Calculated properties

r²SCAN+rVV10 gives a Cl atom (bonded to Ta, and to Al of the surface; one of 4 alike) of intact adsorbed TaCl5 on bare (110) face of NiAl (coverage 1.08 per nm²) a chlorine–tantalum bond length of 2.44 Å, an interatomic distance of the Cl-Al bond (adsorbate to substrate) of 2.42 Å and a vertical offset Δz from the highest non-H atom of the pre-adsorption surface of 2.5 Å.

r²SCAN+rVV10 gives a Cl atom (in Cl4Ta; bonded to Ta; accepting an H bond from O; one of 3 alike) of the adsorbed product of the step O-H* + TaCl5 → O-TaCl4* + HCl on OH-terminated α-cristobalite SiO2(101) bearing 4.9 single Si–OH groups per square nanometer (coverage 0.61 per nm²) (remark: the product may have lower forms) a chlorine–tantalum bond length of 2.37 Å, a d(H···A) of the H-bond accepted from O of 2.25 Å and a vertical offset Δz from the highest non-H atom of the pre-adsorption surface of 1.2 Å.

r²SCAN+rVV10 gives a Cl atom (bonded to Ta of the surface) of reacted HCl (split into Cl (on Ta) and H (on Ta)) on uncovered, distorted (100) face of TaN in its cubic phase (coverage 0.65 per nm²) (remark: the thin slab distorts; the surface is metastable, as it has a lower form; other products may be lower) an interatomic distance of the Cl-Ta bond (adsorbate to substrate) of 2.39 Å and a vertical offset Δz from the highest non-H atom of the pre-adsorption surface of 1.8 Å.

r²SCAN+rVV10 gives a Cl atom (bonded to Ta) of intact adsorbed TaCl5 on bare (100) face of TiN (coverage 0.86 per nm²) a chlorine–tantalum bond length of 2.38 Å and a vertical offset Δz from the highest non-H atom of the pre-adsorption surface of 4.6 Å.

r²SCAN+rVV10 predicts that a Cl atom (bonded to Ta, and to Al of the surface; one of 3 alike) of intact adsorbed TaCl5 on bare alpha-Al2O3 (0001) (coverage 0.73 per nm²) has a chlorine–tantalum bond length of 2.57 Å, an interatomic distance of the Cl-Al bond (adsorbate to substrate) of 2.19 Å and a vertical offset Δz from the highest non-H atom of the pre-adsorption surface of 2.4 Å.

r²SCAN+rVV10 predicts that a Cl atom (in Cl4Ta; bonded to Ta; one of 2 alike) of reacted TaCl5 (split into Cl4Ta (on Al and Ru) and Cl (on Al and Ru)) on bare (110) face of RuAl (coverage 1.00 per nm²) (remark: other products may be lower) has a chlorine–tantalum bond length of 2.31 Å and a vertical offset Δz from the highest non-H atom of the pre-adsorption surface of 3.4 Å.

r²SCAN+rVV10 gives a Cl atom (in Cl4Ta; bonded to Ta, and to 2 Mo of the surface) of reacted TaCl5 (split into Cl4Ta (on Mo and O) and Cl (on Mo)) on Mo(110)-(2×1) with 0.5 ML of O in threefold hollow sites (coverage 0.89 per nm²) (remark: other products may be lower) a chlorine–tantalum bond length of 2.55 Å, a smallest r(Cl–Mo) to a substrate atom of 2.55 Å, a longest Cl–Mo bond length to the surface of 2.87 Å and a vertical offset Δz from the highest non-H atom of the pre-adsorption surface of 1.2 Å.

r²SCAN+rVV10 predicts that a Cl atom (bonded to Ta, and to Ru of the surface; one of 2 alike) of intact adsorbed TaCl5 on 0.25 ML O(hcp)/Ru(0001)-(2×2) (coverage 0.99 per nm²) has a chlorine–tantalum bond length of 2.44 Å, an interatomic distance of the Cl-Ru bond (adsorbate to substrate) of 2.50 Å and a vertical offset Δz from the highest non-H atom of the pre-adsorption surface of 1.3 Å.

r²SCAN+rVV10 predicts that a Cl atom (bonded to Ta, and to In of the surface) of intact adsorbed TaCl5 on amorphous InGaZnO4 surface with OH at an areal density of 6.9 nm⁻² (coverage 0.86 per nm²) (remark: one small patch, and a learned potential made the glass; the surface is metastable, as it has a lower form; at best metastable, as a reacted form is lower; a bond of the surface opens) has a chlorine–tantalum bond length of 2.56 Å, an interatomic distance of the Cl-In bond (adsorbate to substrate) of 2.59 Å and a vertical offset Δz from the highest non-H atom of the pre-adsorption surface of 0.9 Å.